DFT results

With G0W0 with the Wannier-Mott model (from r2SCAN), we obtain for Ga₂SiSe [I4̄2d] (remark: with the binding by the Wannier-Mott model) a calculated optical gap by G0W0 and the Bethe-Salpeter equation of 1.87 eV and an energy of the lowest direct exciton by G0W0 and the Bethe-Salpeter equation of 1.93 eV.

With HSE06, we obtain for defect chalcopyrite zinc gallium sulfide a lattice thermal conductivity along a at 300 K by the Boltzmann equation in HSE06 of 13.77 W/(m K), a lattice thermal conductivity along b at 300 K by the Boltzmann equation in HSE06 of 13.77 W/(m K), a lattice thermal conductivity along c at 300 K by the Boltzmann equation in HSE06 of 18.91 W/(m K), a free path beyond which half of the heat is carried at 300 K by the Boltzmann equation in HSE06 of 178.3 nm, a mean lattice thermal conductivity with one isotope of each element at 300 K by the Boltzmann equation in HSE06 of 16.00 W/(m K) and a share of the heat-carrying phonons' scattering that is by four-phonon collisions at 300 K by the Boltzmann equation in HSE06 of 8.0 %.

With HSE06, we obtain for Ba₂WO₅ [Pnma] (remark: without LO-TO splitting) a highest zone-center phonon of 864 cm-1.

With r2SCAN, we obtain for Zr₂Ni₂P₃(403̄) [C2/m] (treated as non-magnetic) a surface energy of 1.35 J/m2.

With r2SCAN, we obtain for Y₃InS₆ [R3] a lattice thermal conductivity in its best direction at 300 K by the Boltzmann equation in r2SCAN of 3.19 W/(m K).

Calculations on Ba₂Lu₂O₅ [Ima2] with an independent-particle absorption spectrum (r2SCAN, shifted to HSE06's gap) yield a calculated height of the onset of absorption above the band gap of 0.76 eV, a birefringence at 589 nm of 0.017 and a refractive index at 589 nm of 1.93.

Calculations on ordered ZnSe₀.₇₅S₀.₂₅ [P4̄3m] with r2SCAN+rVV10 yield a formation energy of -0.86 eV/atom.

With r2SCAN, we obtain for SrMnTeO₆(0001) [P312] an ionization potential of 4.00 eV.

Calculations on Ca2Ag5 [Ibam] with linear response in r2SCAN yield an electron-phonon coupling λ of 0.26.

With r2SCAN, we obtain for BaTb₂Se₄ [Pnma] (remark: 4f moments left out) a magnetic moment of 0.00 μB/atom.

Calculations on tetragonal dichromium boride(112) (treated as non-magnetic) with r2SCAN yield a surface energy of 3.79 J/m2.

With r2SCAN, on the structure from r2SCAN, we obtain for BT2 [Pnma] an electronic permittivity in r2SCAN of 4.37.

Calculations on BaZn2O3 [Cmc21] (temperature: 300) with self-consistent phonons (a learned potential corrected by r2SCAN, on DFT's structure as the potential relaxed it when warm) yield a lowest static frequency in the superlattice at 300 K by SCPH in a potential corrected to r2SCAN of -14 cm⁻¹, a static frequency of the softest mode that doubles the cell at 300 K by SCPH in a potential corrected to r2SCAN of -14 cm⁻¹, a static frequency of the lowest optical mode at Γ at 300 K by SCPH in a potential corrected to r2SCAN of 63 cm⁻¹, an anharmonicity σ, with zero-point motion, at 300 K by SCPH in a potential corrected to r2SCAN of 0.28, a volume at 300 K by SCPH in a potential corrected to r2SCAN of 15.01 Å³ per atom and an anharmonicity σ, without zero-point motion, at 300 K by SCPH in a potential corrected to r2SCAN of 0.27.

Calculations on pyrochlore Lu2Ti2O7 [Fd-3m] with HSE06 yield a volume of 11.3 Å³/atom.

Calculations on KBa₄Bi₃O [I4/mcm] with r2SCANh yield a magnetic moment of 0.00 μB/atom.

With r2SCAN, we obtain for the (0001) surface of LiCuGe [P-6m2] a surface energy of 0.60 J/m2.

With strained cells' stresses (r2SCAN), we obtain for Cu₂CdSiSeS₃ [Pmn2₁] (temperature: 600, bands: hse06, carriers: electrons, doping: 19) a longitudinal modulus, as AMSET was given it of 116 GPa.

Calculations on rock-salt HgS [Fm-3m] with r2SCAN yield a density of 9.20 g/cm³, an energy above competing phases of 179 meV/atom, a cohesive energy of 1.77 eV/atom and a states at Fermi level of 0.51 per eV per atom. Experimentally, HgS (phase not stated) has a density of 7.73 g/cm³ and a cohesive energy of 2.03 eV per atom (heats of formation).

Calculations on BiTaO4 [P-1] with a fit to the RPA's screening (on r2SCAN's bands) yield an inverse range of the screening of 1.35 Å⁻¹.

With r2SCAN+rVV10, we obtain for Sb₈Te₉ [R3̄m] a density of 6.37 g/cm³, an energy above competing phases of -2 meV/atom, a cohesive energy of 2.76 eV/atom and a states at Fermi level of 0.01 per eV per atom.

With at 0 K, the Pockels tensor, we obtain for vanadia [C2/m] a largest clamped Pockels coefficient r of 0.00 pm/V, a largest clamped n³r over the permittivity along the field of 0.00 pm/V and a clamped n³r in the best direction of 0.0 pm/V.

With r2SCAN, we obtain for Zr₄Zn₂O [C2/m] a shear modulus of 72 GPa and a Young's modulus of 182 GPa.

With r2SCAN, we obtain for Cu2FeGeS4 [Pmn21] a formation energy of -0.46 eV/atom.

With Boltzmann equation in r2SCAN, we obtain for CdCN2 [R-3m] a share of the lattice thermal conductivity that is tunnelling between modes at 300 K by the Boltzmann equation in r2SCAN of 7.72 %, a ratio of the best direction's lattice thermal conductivity to the worst's at 300 K by the Boltzmann equation in r2SCAN of 1.65, a lattice thermal conductivity in its worst direction at 300 K by the Boltzmann equation in r2SCAN of 5.65 W/(m K), a mean width of the phonons, as a share of their frequency, at 300 K by the Boltzmann equation in r2SCAN of 4.57 % and a mean lattice thermal conductivity in r2SCAN at 300 K of 6.87 W/(m K).

Calculations on La₂CoGaO₆ [R3̄] with BSE on r2SCAN yield a linear dichroism of the O K edge of 0.225 Mb and a depth of the O K edge's first peak under the conduction band by the Bethe-Salpeter equation of 1.0 eV.

Calculations on stannite Cu₂ZnSiTe₄ with r2SCAN yield a lattice thermal conductivity in its best direction at 300 K by the Boltzmann equation in r2SCAN of 9.25 W/(m K).

Calculations on CaMgB2O5 [P21/c] with HSE06 yield a calculated band gap of 7.30 eV.

Calculations on Ba3MoN3 [P63/m] with HSE06 yield a formation energy of -0.75 eV/atom.

With DD-r2SCANH with spin-orbit coupling, we obtain for HgZnSe2 [I-42d] an excess of the least direct gap over the band gap by DD-r2SCANH of 0.00 eV.

With r2SCAN, we obtain for In5Se8 [P-42m] a formation energy of -0.60 eV/atom.

With r2SCAN+rVV10, we obtain for RbAgGeF₆ [P312] a bulk modulus of 28 GPa.

With r2SCAN, we obtain for CaPdIn₂(112) [Cmcm] a work function of 3.88 eV.